1. zirconium titanium nitride ZrTi$_{3}$N$_{4}$ (space group No. 221), neutral $\mathrm{V_{Zr}}$, 32-atom supercell, elemental reference states: r²SCAN formation energy 3.53 eV
2. kesterite Cu2ZnSnSe4 (space group I-4): PBEsol ρ 5.727 g/cm³, average distance from each atom to its closest neighbor 2.423 angstrom, unit cell dimension a 5.666 angstrom, lattice parameter c 11.32 angstrom, average distance between Se and its 4 nearest neighbours 2.456 angstrom [lab value: density = 5.67 g/cm³, a = 5.688, c = 11.338 Å (XRD)]
3. gallium arsenide GaAs (space group No. 119), at a (001) biaxial strain of +3%: PBEsol (remark: doubtful) lattice parameter c 5.497 angstrom
4. ordered In0.25Ga0.25Al0.5N (space group I-4), (100) surface plane, 11.5 Å thick film: LDA (remark: doubtful: it includes the strain energy of another functional's geometry) surface energy 2.83 J m⁻²